* ZnLi2F4 (Imma): DFT-r2SCAN E_form -2.92 eV/atom
* Mn2Co2MgO8 (Imm2): r2SCAN+U E_form -1.79 eV/atom
* SnZnTl2Te4 (I-42m): DFT-r2SCAN E_form -0.39 eV/atom
* Ti2GeO6 (Ibam): DFT-r2SCAN E_form -2.71 eV/atom
* PbGeS2 (Pmc2_1): r2SCAN+rVV10 E_form -0.48 eV/atom
* Li2KBO3 (Pnma): r2SCAN+rVV10 E_form -2.35 eV/atom
* Zr3Ge2 (P4/mbm): DFT-r2SCAN E_form -0.89 eV/atom
* Y3P2Te (P-3m1): DFT-r2SCAN E_form -1.85 eV/atom
* Zr3ZnB (Cmcm): DFT-r2SCAN E_form -0.37 eV/atom
* VMnS3 (P-1): DFT-r2SCAN E_form -1.05 eV/atom
* NiTiF6 (R-3): DFT-r2SCAN E_form -3.17 eV/atom
* Au4Pd7Mg (P-1): DFT-r2SCAN E_form -0.24 eV/atom
* Nb2C (Pbcn): DFT-r2SCAN E_form -0.57 eV/atom; vs lab value: Nb2C (phase not stated): formation enthalpy -45.4 kcal/mol (298 K)
* Sr2FeO4 (I4/mmm): DFT-r2SCAN E_form -2.53 eV/atom
* rock salt SrO (Fm-3m): DFT-r2SCAN E_form -2.98 eV/atom; vs lab value: formation enthalpy -592 kJ/mol (298 K)
* BaSn3O4 (P-62c): r2SCANh E_form -1.84 eV/atom
* Tc3Ru (Pm-3m): DFT-r2SCAN E_form 0.04 eV/atom
* K3Ge3N5 (P-1): DFT-r2SCAN E_form -0.18 eV/atom
* Co5Fe3 (P4/mmm): DFT-r2SCAN E_form -0.14 eV/atom
* SiTe (R3m): r2SCAN+rVV10 E_form 0.23 eV/atom
* In2Ba3P4 (C2/c): r2SCAN+rVV10 E_form -1.02 eV/atom
* Ga2Sr3O6 (R-3m): DFT-r2SCAN E_form -2.61 eV/atom
* Tc3Sm2Si4 (P2_1/c): DFT-r2SCAN E_form -0.69 eV/atom
* BeK2Se2 (Ibam): DFT-r2SCAN E_form -1.24 eV/atom